Calculated properties

* TiGeO4 in Cmmm, 1 + 1 superlattice: HSE06 optical absorption threshold at 10 per micron 4.931 eV, reflectivity R(λ = 589 nm) 13.58 %, optical constant k at λ = 589 nm 0.000, refractive index at a wavelength of 193 nm 1.945
* KO (potassium peroxide) in Cmce: mBEEF optical absorption threshold at 10 per micron 3.840 eV, reflectivity R(λ = 589 nm) 5.451 %, refractive index at a wavelength of 589 nm 1.609, optical constant k at λ = 589 nm 0.000, refractive index at a wavelength of 193 nm 1.862, optical constant k at λ = 193 nm 0.172
* AlGaSSe2 in Imm2, 1 + 1 superlattice: RS-DDH optical absorption threshold at 10 per micron 4.524 eV, reflectivity R(λ = 589 nm) 15.20 %, refractive index at a wavelength of 589 nm 2.278, optical constant k at λ = 589 nm 0.000, refractive index at a wavelength of 193 nm 2.892, optical constant k at λ = 193 nm 1.496
* LiBS2 (lithium metathioborate) in I-42d: MS-PBEl optical absorption threshold at 10 per micron 5.008 eV, reflectivity R(λ = 589 nm) 16.82 %, refractive index at a wavelength of 589 nm 2.390, optical constant k at λ = 589 nm 0.000, refractive index at a wavelength of 193 nm 3.196, optical constant k at λ = 193 nm 1.569
* K2ScInO4 in P-3m1, 1 + 1 superlattice: mBJ optical absorption threshold at 10 per micron 5.660 eV, reflectivity R(λ = 589 nm) 7.999 %, refractive index at a wavelength of 589 nm 1.789, optical constant k at λ = 589 nm 0.000, refractive index at a wavelength of 193 nm 1.964, optical constant k at λ = 193 nm 0.476
* BaCdBiH in P4/nmm: mTASK optical absorption threshold at 10 per micron 2.417 eV, reflectivity R(λ = 589 nm) 32.78 %, refractive index at a wavelength of 589 nm 3.677, optical constant k at λ = 589 nm 0.079, refractive index at a wavelength of 193 nm 0.727, optical constant k at λ = 193 nm 1.710
* BaHgO2 in R-3m: HSE06 optical absorption threshold at 10 per micron 4.363 eV, reflectivity R(λ = 589 nm) 9.986 %, refractive index at a wavelength of 589 nm 1.924, optical constant k at λ = 589 nm 0.000, refractive index at a wavelength of 193 nm 1.953, optical constant k at λ = 193 nm 0.887
* TiO2-II in Pbcn: PBEsol optical absorption threshold at 10 per micron 2.919 eV, refractive index at a wavelength of 589 nm 3.091, optical constant k at λ = 589 nm 0.000, refractive index at a wavelength of 193 nm 2.032 [observed: TiO2 (phase not stated): refractive index 2.71 (average index)]
* chalcopyrite copper gallium disulfide: r2SCANh optical absorption threshold at 10 per micron 3.090 eV, reflectivity R(λ = 589 nm) 23.69 %, refractive index at a wavelength of 589 nm 2.894, optical constant k at λ = 589 nm 0.084, refractive index at a wavelength of 193 nm 3.103, optical constant k at λ = 193 nm 1.158 [observed: refractive index 2.67 (chalcopyrite)]
* Al2SbAs in Cmmm, 3 + 3 superlattice: EV93 optical absorption threshold at 10 per micron 2.567 eV, reflectivity R(λ = 589 nm) 33.11 %, refractive index at a wavelength of 589 nm 3.707, optical constant k at λ = 589 nm 0.117, refractive index at a wavelength of 193 nm 0.964, optical constant k at λ = 193 nm 2.423
* Ag4Si2TeSSe4 in Cm, 1 + 1 superlattice: PBEsol optical absorption threshold at 10 per micron 1.777 eV, reflectivity R(λ = 589 nm) 34.03 %, refractive index at a wavelength of 589 nm 3.581, optical constant k at λ = 589 nm 0.853, refractive index at a wavelength of 193 nm 1.851, optical constant k at λ = 193 nm 1.786
* chalcopyrite CuBSe2 in I-42d: TASK optical absorption threshold at 10 per micron 3.085 eV, reflectivity R(λ = 589 nm) 25.27 %, refractive index at a wavelength of 589 nm 3.022, optical constant k at λ = 589 nm 0.000, refractive index at a wavelength of 193 nm 2.648, optical constant k at λ = 193 nm 1.405
* GeSeS in P-4m2, 2 + 2 superlattice: r2SCAN optical absorption threshold at 10 per micron 3.258 eV, reflectivity R(λ = 589 nm) 24.05 %, refractive index at a wavelength of 589 nm 2.910, optical constant k at λ = 589 nm 0.191, refractive index at a wavelength of 193 nm 2.244, optical constant k at λ = 193 nm 1.828
* CaBi2O4 in C2/m: r2SCAN optical absorption threshold at 10 per micron 3.752 eV, reflectivity R(λ = 589 nm) 16.25 %, refractive index at a wavelength of 589 nm 2.351, optical constant k at λ = 589 nm 0.000, refractive index at a wavelength of 193 nm 2.292, optical constant k at λ = 193 nm 1.325
* MgZnC in P4/nmm, 3 + 3 superlattice: TM optical absorption threshold at 10 per micron 2.070 eV, reflectivity R(λ = 589 nm) 34.25 %, refractive index at a wavelength of 589 nm 3.751, optical constant k at λ = 589 nm 0.498, refractive index at a wavelength of 193 nm 1.930, optical constant k at λ = 193 nm 2.487
* BiSbNb2O8 in Cm, 2 + 2 superlattice: MS0 optical absorption threshold at 10 per micron 3.505 eV, reflectivity R(λ = 589 nm) 20.54 %, refractive index at a wavelength of 589 nm 2.658, optical constant k at λ = 589 nm 0.000, refractive index at a wavelength of 193 nm 1.953, optical constant k at λ = 193 nm 1.803
* CdHgO2 in P21/c, 2 + 2 superlattice: HSE06+D3(BJ) optical absorption threshold at 10 per micron 2.146 eV, reflectivity R(λ = 589 nm) 23.17 %, refractive index at a wavelength of 589 nm 2.783, optical constant k at λ = 589 nm 0.422, refractive index at a wavelength of 193 nm 2.099, optical constant k at λ = 193 nm 1.251
* PbS2 (lead(IV) sulfide) in Pnnm: r2SCAN optical absorption threshold at 10 per micron 1.411 eV, reflectivity R(λ = 589 nm) 26.76 %, refractive index at a wavelength of 589 nm 3.018, optical constant k at λ = 589 nm 0.582, refractive index at a wavelength of 193 nm 1.619, optical constant k at λ = 193 nm 1.542
* rhombohedral potassium niobium oxide in R3m: HSE06 optical absorption threshold at 10 per micron 4.818 eV, refractive index at a wavelength of 589 nm 2.122, optical constant k at λ = 589 nm 0.000 [observed: KNbO3 (Amm2): refractive index 2.3]
* ZrS2 (zirconium(IV) sulfide) in Fm-3m: LAK optical absorption threshold at 10 per micron 1.655 eV, reflectivity R(λ = 589 nm) 35.15 %, refractive index at a wavelength of 589 nm 3.660, optical constant k at λ = 589 nm 0.926, refractive index at a wavelength of 193 nm 1.036, optical constant k at λ = 193 nm 2.204 [observed: ZrS2 (P-3m1): refractive index 1.74 (along c)]
* RbKO2 in Aem2, 1 + 1 superlattice: PBEsol+D3(BJ) optical absorption threshold at 10 per micron 3.277 eV, reflectivity R(λ = 589 nm) 8.019 %, refractive index at a wavelength of 589 nm 1.790, optical constant k at λ = 589 nm 0.000, refractive index at a wavelength of 193 nm 1.830, optical constant k at λ = 193 nm 0.362
* tetragonal scheelite bismuth orthovanadate: PBEsol optical absorption threshold at 10 per micron 2.142 eV, reflectivity R(λ = 589 nm) 30.93 %, refractive index at a wavelength of 589 nm 3.467, refractive index at a wavelength of 193 nm 2.211, optical constant k at λ = 193 nm 1.975 [observed: BiVO4 (phase not stated): refractive index 2.45 (at 670 nm, mean index)]
* Zn2Cd2SeTe3 in R3m, 4 + 4 superlattice: CAM-B3LYP (remark: doubtful: the k-mesh, or the interpolation on it, may be too coarse) optical absorption threshold at 10 per micron 4.728 eV
* Cu2AlGaS4 in I-4, 1 + 1 superlattice: r2SCANh optical absorption threshold at 10 per micron 3.351 eV, reflectivity R(λ = 589 nm) 20.46 %, refractive index at a wavelength of 589 nm 2.652, optical constant k at λ = 589 nm 0.000, refractive index at a wavelength of 193 nm 2.700, optical constant k at λ = 193 nm 1.005